DFT results

| Crystal | Space group | System | Functional | Remark | Result |
|---|---|---|---|---|---|
| Hg2Zn4S5Se | R3m, #160 | +2% (0001) biaxial strain | CAM-B3LYP | - | calculated smallest direct gap 4.078 eV; E_strained − E_unstrained 6.939 meV atom⁻¹; average of the two in-plane principal stresses (tension taken as positive) 2.413 GPa |
| LaScAu2Ga2 | C2/m, #12 | - | r²SCAN | - | volume 21.0 Å3/atom |
| TaVIr2O8 | Immm | - | PBEsol | - | volume 10.7 Å3/atom |
| Zn5S3SeTe | R3m | - | r²SCAN | without LO-TO splitting | highest phonon wavenumber at q = 0 (without LO–TO splitting) 331 cm-1 |
| Al4NAs3 | Amm2, #38 | +0.5% (001) biaxial strain | SevenNet-l3i5 (machine-learned potential) | - | volume 19.6 Å3/atom |
| WCo | Pmma | +1.5% biaxial strain in the (001) plane | PBEsol | - | softest optical mode frequency at q = 0 (negative if unstable) 69.16 cm-1 |
| Sn2PtS3Se3 | P3m1, #156 | - | LDA | doubtful: it includes the strain energy of another functional's geometry | ΔH_f -0.41 eV/atom |
| Y6Pd2LiZn3 | I4mm, #107 | - | MACE-MPA-0 (machine-learned potential) | - | volume 22.8 Å3/atom |